Calculated properties

With transition-state theory on rev-vdW-DF2//r2SCAN+rVV10, we obtain for tetrakis(dimethylamido)hafnium adsorbed on a full inhibitor layer of 1,2-ethanedithiol (bound by ethanedithiol + OH* → C2H5S2* + H2O; 3.3 per nm²) on amorphous HfO<sub>2</sub> with 6.7 OH per 100 Å² of surface (10 Pa gas pressure, 1.19 nm² cell) (remark: not checked against measurements; one patch of a glass that a learned potential made; with estimated vibrations) a log10 of the equilibrium fractional coverage by the intact molecule, ignoring reactions (250 °C) of -10.4.
Calculations on (benzene)(1,3-cyclohexadiene)ruthenium adsorbed on O-covered TiN(111) (1 ML O in the sites the next N layer would occupy), 1/3 of the O carrying H (10 Pa gas pressure, 0.93 nm² cell) with transition-state theory on optB88-vdW//r2SCAN+rVV10 (remark: not checked against measurements) yield a log10 of the equilibrium fractional coverage by the intact molecule, ignoring reactions (250 °C) of -4.4.